When a film of hexagonal NbN(101̄0) on cubic GaP(110) is calculated with r2SCAN+rVV10 (remark: this method failed a lab check: work of separation), the ideal work of separation (W_sep) is 0.76 J/m^2.